Simulation summary

[r2SCAN meta-GGA] (0001) Sn9Sb6OSe2 surface (space group P31m, no. 157): specific surface energy = 0.07 J/m²
[HSE06 hybrid DFT] La5YSc4Al5SiO23N (space group C2, no. 5): calculated band gap E_g = 3.67 eV
[HSE06 hybrid DFT] CdZn7Se8 (space group F-43m, no. 216): average volume per atom = 23.9 Å³/atom
[r2SCAN meta-GGA] B20 RuGe (space group P2_13, no. 198): net spin moment = 0.00 μB per atom
[r2SCAN+rVV10] (10-17) AuRhS2 surface (space group R3m, no. 160) (remark: perhaps lowered by a distortion): specific surface energy = 0.60 J/m²
[DFT (PBEsol)] BaZnAl4Si2 (space group P4/mmm, no. 123): net spin moment = 0.00 μB per atom
[r2SCAN meta-GGA] (20-23) PtMo2N3 surface (space group P-6m2, no. 187): specific surface energy = 2.51 J/m²
[HSE06 hybrid DFT] LiGdH2O (space group Pnma): calculated E_g^dir = 4.54 eV